Simulation summary

Task: estimate the r²SCAN molecular dynamics result for one impact of a neutral 50 eV Ar atom on rearranged form of amorphous Si3N4 with F and NH (incident along the normal, on a line that passes 0.33 Å from H 1.0 Å below the top and 0.78 Å from N 1.8 Å below the top, slab at 0 K, depths below the host's highest atom, negative above it) (remark: one trajectory, not a mean; a learned potential made the glass).
Answer: Ek(projectile) at t = 0.8 fs 50.04 eV, Ek(projectile) at t = 5 fs 49.97 eV, Ek(projectile) at t = 9.2 fs 48.89 eV, Ek(projectile) at t = 13.5 fs 42.50 eV, Ek(projectile) at t = 16.9 fs 32.90 eV and Ek(projectile) at t = 18.4 fs 28.92 eV

Task: estimate the r²SCAN + T-matrix and Boltzmann transport result for Nb_Si in 4H-SiC (4H, Si(k) site, charge state -1, 2 unpaired electrons, free-carrier scattering neglected, directionally averaged) (remark: this method missed its lab check on dopants that give free carriers; the defect's scattering is probably a little low; leaves out scattering by the defect's spin or reorientation; rough, as its electronic state depends on the k-points).
Answer: number density of defects degrading the 300 K lattice thermal conductivity by 10% 1.6e+18 cm^-3 and number density of defects degrading the 300 K lattice thermal conductivity by 50% 4.4e+19 cm^-3

Task: estimate the one-shot HSE06 on r²SCAN+rVV10 orbitals and geometries result for a substrate-free Hf₀.₅Zr₀.₅O₂ film 6 cation layers thick, cut parallel to the (101) plane of the tetragonal P42/nmc crystal (indexed on a 3.6 × 3.6 × 5.2 Å cell, Hf and Zr in alternate planes, with 2 H2O taken up on each face, doped with 1 La for Hf and 1 interstitial H per 45 Å² cell, dopants in the middle layers) (remark: not checked against measurements; sensitive to the arrangement of H; the k-mesh can miss a band edge).
Answer: E_vac − E_VBM at the face with the higher vacuum level before doping 7.67 eV, vacuum level minus VBM at the face whose vacuum level was lower before doping 6.66 eV, electron affinity on the side that had the higher vacuum level in the undoped film 2.42 eV, electron affinity on the side that had the lower vacuum level in the undoped film 1.41 eV and calculated VBM–CBM gap (counting any surface states) 5.2 eV

Task: estimate the ωB97M-V/SMD//B3LYP-D4 result for TS2 of the HF-mediated Si-Si bond cleavage in water for the silicon model cluster Si(SiH₃)(OH)₂-SiH₃ (2 further explicit waters, etchant at 1 mol/L, associative path; at this point: Si-Si breaks and 2 H transfers).
Answer: Wiberg bond index of the Si–Si bond to the leaving group 0.10, intrinsic atomic orbital (IAO) charge on the Si center 1.54 e and IAO partial charge of the leaving silicon atom -0.28 e

Q: What does harmonic transition-state theory on RPBE//rev-vdW-DF2 give for the reaction AlH3(N(CH3)3)* → AlH3* + N(CH3)3* on Al-terminated Al3Ta(110) precovered with 15.1 F per nm² (1.4 nm² surface supercell) (remark: the surface itself rearranges; the layer rearranges into a lower form than its reference; an adsorbed state may be short-lived; the layer has a lower arrangement that the search missed; counts from the reactant's rearranged layer; the top may be too high, as its layer is in a higher form than the reactant's; the search may have missed a lower arrangement of the layer; may include a further rebuilding of the surface; only an estimate, as no saddle converged; may be too fast, as any rise to the separated fragments isn't counted)?
A: The log10 of the forward rate constant in s⁻¹ at 200 °C is 11.6, the log10 of the forward rate constant in s⁻¹ at 300 °C is 12.1 and the log10 of the forward rate constant in s⁻¹ at 400 °C is 12.4.

Task: estimate the r²SCAN+rVV10//rev-vdW-DF2 result for H transfer to the surface (SiH₄* → SiH₃* + H*) on the Si-terminated (112) slab of tetragonal WSi₂ with a preadsorbed W layer of 18.5 atoms nm⁻² (1.24 nm² surface supercell) (remark: the same calculation in rev-vdW-DF2 missed its lab check on clean surfaces' barriers; the surface itself rearranges; the layer rearranges into a higher form than its reference, and a lower one may exist; the layer is metastable; only an estimate, as no saddle converged; it binds differently on the clean surface).
Answer: ΔETS relative to the clean surface (gas-phase reference for both) -2.85 eV

Q: What does rev-vdW-DF2 give for the AbA–BcB stacking of bilayer MoSSe with its S-Mo-Se sheets in S-to-S contact (biaxially strained by -2%, stacking written from the bottom layer up, anion sites capitalized) (remark: not checked against measurements)?
A: The E_VBM − E_vac (top side) is -4.993 eV and the E_CBM w.r.t. the vacuum above the top surface is -3.993 eV.

Task: estimate the DD-PBE0 on HSE06 geometries result for B on Ga's site next to Sc on Ga's site in wurtzite GaN (P63mc) (charge +1, spin 1/2, about Cs symmetry, nucleus: Sc with 4 N at 2.05 to 2.16 Å, part of the defect, 3.17 Å from the atom with the most spin).
Answer: Voronoi spin population of the atom -0.001 electrons

Q: What does r2SCAN give for an interstitial Al solute atom in hydrogenated amorphous silicon carbonitride SiCN:H (21% H) (0 charge state, average over supercells) (remark: the glass is a bond-switching model)?
A: The Bader charge of Al at the migration saddle point is 1.42 e and the strain energy of the amorphous host at the migration saddle point is 3.34 eV.

Task: estimate the RPBE ΔSCF on r²SCAN+rVV10 geometries result for a C atom (bonded to N and 3 C; one of 2 alike) of intact adsorbed SiH2(NHtBu)2 on bare C54-TiSi2(001) (coverage 0.64 per nm²) (remark: not checked against measurements; the thin slab distorts; the surface is metastable, as it has a lower form; at best metastable, as a reacted form is lower; the hole is probably overscreened in this small cell).
Answer: core-level C 1s binding-energy shift (relative to C bonded to N and 3 C in gaseous SiH2(NHtBu)2, after adding the adsorbate-free surface's work function) -0.83 eV

Q: What does harmonic transition-state theory on optB88-vdW//rev-vdW-DF2 give for the reaction CH3NCH* → CH3N* + CH* on Si/Ti-terminated Ti5Si3(0001) (remark: the same calculation in rev-vdW-DF2 missed its lab check on barriers; the program warned about an electronic state)?
A: The log10 of the forward rate constant in s⁻¹ at 200 °C is 2.9, the log10 of the forward rate constant in s⁻¹ at 300 °C is 4.8, the log10 of the forward rate constant in s⁻¹ at 400 °C is 6.1 and the log10 kb (s⁻¹ per site, unit coverages) at 300 °C is -6.7.

Task: estimate the r2SCAN result for In migration by the vacancy mechanism in ZrC (Fm-3m) (on C's site, paired with a vacancy of C, rich limits set by the pure elements or spontaneous vacancies, ignoring other compounds) (remark: this method missed its lab check; diffusion in real samples may be far faster).
Answer: activation energy of diffusion with equilibrium vacancies, Zr-rich 3.31 eV and activation energy of diffusion with equilibrium vacancies, C-rich 4.45 eV

Task: estimate the ωB97M-V/SMD//B3LYP-D4 result for the first transition state in the aqueous oxidation of the Si-H bond of Si(SiH3)(OH)2-H (a cluster model of silicon) by H2SO5 (3 further explicit waters, etchant at 1 mol/L, its parts already together, multistep oxidation; at this point: Si-O forms and H transfer).
Answer: Wiberg bond index (WBI) for the Si-H bond to the departing group 0.86, intrinsic atomic orbital (IAO) charge on the Si center 1.21 e, IAO partial charge of the leaving hydrogen atom -0.18 e and bond order (Wiberg) of the nascent Si–O bond 0.30

Q: What does r²SCAN on HSE06 geometries give for Al on Ge's site next to Al on Ge's site in rutile GeO2 (P42/mnm) (charge -1, spin 1/2, about Cs symmetry, nucleus: O with 2 Ge at 1.86 to 1.87 Å and 1 Al at 1.87 Å, 2.65 Å from the atom with the most spin, mean of 2 alike) (remark: in a test radical the isotropic part was over 25% off the all-electron value)?
A: The ¹⁷O A_iso is -5.01 MHz and the anisotropic ¹⁷O hyperfine coupling constant b (A∥ = a + 2b) is -6.77 MHz.

Q: What does r²SCAN ΔSCF on HSE06 geometries give for an Al atom (bonded to 5 O at 1.86 to 1.98 Å; 1.8 Å from the defect's centre; 4.8 Å into the amorphous Al2O3 from the interface) at an O vacancy (charge 0; 4.3 Å into the amorphous Al2O3 from the interface) in a stack of Al₂O₃ on (001) silicon (remark: atoms' shifts narrowly missed their lab check; one small model of the interface; the frozen core made Al's shifts 12% off in test molecules)?
A: The core-level shift (CLS) of Al 2p from its mean binding energy inside the pristine (defect-free) amorphous Al₂O₃ is -0.72 eV.

Q: What does HSE06-D3(BJ) on r²SCAN+rVV10 geometries give for one He atom on free-standing monolayer 1H-MoTe2 with one Te vacancy in the upper face (in its physisorption well on the upper side)?
A: The calculated zone-center energy gap in a periodic sheet of 62 atoms is 1.37 eV.

Task: estimate the optB88-vdW//rev-vdW-DF2 result for the reaction AlF2I* → AlF2* + I* on Al-terminated NiAl(100) (remark: this method puts whole depositions too far uphill).
Answer: reaction energy with each species adsorbed separately -0.07 eV

Task: estimate the HSE06 result for V_Zn-Ag_Zn in ZnO (total magnetization (μB): 1 for q = 0, 0 for q = -1) (remark: a lower electronic state was found; such values missed their lab check).
Answer: relaxation energy in charge state 0, from the equilibrium geometry of charge state -1 0.63 eV, dimensionless Huang–Rhys coupling constant S for the defect relaxing in charge state 0 from its charge -1 geometry 19, effective phonon energy ħΩ in charge state 0, along the 0/-1 configuration coordinate 27 meV, relaxation energy in charge state -1, from the equilibrium geometry of charge state 0 0.89 eV, dimensionless Huang–Rhys coupling constant S for the defect relaxing in charge state -1 from its charge 0 geometry 23 and effective phonon energy ħΩ in charge state -1, along the 0/-1 configuration coordinate 33 meV

Task: estimate the ωB97M-V/SMD//B3LYP-D4 result for the second transition state for Mo–O bond cleavage by aqueous F⁻ in the MoO₃ cluster model MoO₂(OH)-OMoO₂OH (4 further explicit waters, etchant at 1 mol/L, a path on which the metal first binds the new group; at this point: Mo-O breaks and H transfer).
Answer: Wiberg bond index (WBI) for the Mo-O bond to the departing group 0.09, intrinsic atomic orbital (IAO) charge on the Mo center 1.90 e and IAO partial charge of the leaving oxygen atom -0.79 e

Task: estimate the r²SCAN+rVV10 result for layered hexagonal Al₀.₇₅Sc₀.₂₅N co-doped with 4.17 cat% Ca and 4.17 cat% Si, held flat (cell and ions relaxed to zero stress, single Al₃₂Sc₁₂Si₂Ca₂N₄₈ SQS cell).
Answer: CN_eff(Ca) 4.9, average bond length of Ca 2.239 Å, CN_eff(N) 4.4 and average bond length of N 1.995 Å

Task: estimate the rev-vdW-DF2 result for a single Mo adatom on bare hexagonal La2O3(0001) (prior to any reaction with the substrate) (remark: the same calculation in r2SCAN+rVV10 missed its lab check).
Answer: E_bind vs. free atom (> 0 if bound) 1.18 eV

Q: What does rev-vdW-DF2 give for the reaction Ru(acac)2(CO)2* → Ru(acac)2(CO)* + CO* on Al-terminated RuAl(100) precovered with 2.5 CH3 per nm² (1.61 nm² cell, acac: acetylacetonate)?
A: The dTS(Ru-C), breaking bond is 2.69 Å, the rigid-slab imaginary frequency at the first-order saddle point, given as a positive number is 141 cm⁻¹, the net charge on the adsorbate at the saddle point (Bader partitioning) is -3.43 e and the ZPE(TS) − ZPE(reactant state) is -0.05 eV.

Q: What does TASK on r²SCAN geometries give for F-43m InSb containing 4.5×10²⁰ cm⁻³ of Be_In defects (3.12% of In sites) (ordered neutral dopants, r2SCAN+rVV10 lattice parameters of the pristine host, spin-orbit coupling neglected) (remark: not checked against measurements)?
A: The EV − EF (undoped host with the same number of holes in jellium) is 0.210 eV.

Task: estimate the r²SCAN+rVV10 result for the band of the O-H stretch of OH bonded to Hf (one mode per cell) at the reacting site before the step O-H* + RuCp2 → O-Ru(C5H5)* + CpH on hydroxylated (1̄11) surface of monoclinic HfO₂ with 2.3 terminal OH/nm² and 2.3 bridging OH/nm² (1.3 nm² supercell) (remark: such values missed their lab check in r2SCAN+rVV10).
Answer: harmonic frequency 3813 cm⁻¹, band position with Morse anharmonic correction 3626 cm⁻¹ and harmonic band position after H → D exchange 2775 cm⁻¹